First-principles data

Ga2STe3Zn in P1 by r2SCAN+rVV10 => elastic stiffness C44 34.1 GPa, elastic stiffness C55 34.2 GPa, elastic stiffness C66 33.5 GPa, elastic stiffness C14 0.6 GPa, elastic stiffness C15 -6.8 GPa, elastic stiffness C16 5.2 GPa
C6H10N8O12Sr in C2/c by r2SCAN+rVV10 shifted to the HSE06 gap => refractive index n_b at 589 nm 1.59, n at 589 nm along the indicatrix axis 42° from the crystallographic c axis 1.99, refractive index n at 21° from [100] (λ = 589 nm) 2.33
HK3O8S2 in C2/c by r2SCAN => first-order pressure coefficient of the electronic gap 163 meV/GPa, calculated slope of E_g versus the natural logarithm of volume -4.71 eV, calculated V(∂E_g^dir/∂V) -4.71 eV, incompressibility K 28.9 GPa
CaSe4ThTl2 in P2/m by r2SCAN+rVV10 => avg. Bader vol. (Tl) 31.5 Å^3, avg. Bader vol. (Ca) 14.1 Å^3, avg. Bader vol. (Th) 22.2 Å^3, avg. Bader vol. (Se) 35.5 Å^3
BaNbO8V2 in C2/m by r2SCAN+U => magnitude of C_Q(Nb) 42.5 MHz, Nb NQR frequency ν_NQR (highest line) 7.07 MHz, main component V_zz of the EFG tensor at V 1.57 ×10²¹ V/m², asymmetry parameter η of the V EFG tensor 0.04, magnitude of C_Q(V) 1.98 MHz, V NQR frequency ν_NQR (highest line) 0.424 MHz
KRaBP2O8 in Cc by r2SCAN => n(K 3p) per atom summed over filled states 6.0, centre of gravity of the occupied K 3p states with respect to the top of the valence band -10.86 eV, n(B 2p) per atom summed over filled states 1.1, centre of gravity of the occupied B 2p states with respect to the top of the valence band -6.71 eV, n(P 3p) per atom summed over filled states 1.1, centre of gravity of the occupied P 3p states with respect to the top of the valence band -4.84 eV
Ca2P3Rh7Sc in I-4m2 by r2SCAN => main component V_zz of the EFG tensor at Ca -1.21 ×10²¹ V/m², asymmetry parameter η of the Ca EFG tensor 0.14, magnitude of C_Q(Ca) 1.19 MHz, Ca NQR frequency ν_NQR (highest line) 0.255 MHz, main component V_zz of the EFG tensor at Sc -0.70 ×10²¹ V/m², asymmetry parameter η of the Sc EFG tensor 0.00
Ba2Mg4Zn3In in P-4m2 by r2SCAN => Mg–Zn nearest-neighbor distance 2.75 angstrom, Mg–In nearest-neighbor distance 2.90 angstrom, Ba–Zn nearest-neighbor distance 3.67 angstrom
Hf5P6Sc in C2/m by r2SCAN => modulus of rigidity 85.6 GPa, Young's modulus of elasticity 214 GPa, ν 0.25, ρ_calc 8.67 g cm⁻³, incompressibility K 143 GPa, universal anisotropy factor A_U 1.3
rhombohedral AlF6K2Li by r2SCAN => Al–F nearest-neighbor distance 1.80 angstrom, Li–F nearest-neighbor distance 1.94 angstrom, K–F nearest-neighbor distance 2.73 angstrom
AgGaMg2Te4 in I-42m by r2SCAN+rVV10 => Ga NQR frequency ν_NQR (highest line) 0.231 MHz, main component V_zz of the EFG tensor at Te 27.7 ×10²¹ V/m², asymmetry parameter η of the Te EFG tensor 0.06
Al12La4Pd in Im-3m by r2SCAN => Pd–Al nearest-neighbor distance 2.63 angstrom, first-neighbor distance r(Al–Al) 2.89 angstrom, La–Al nearest-neighbor distance 3.16 angstrom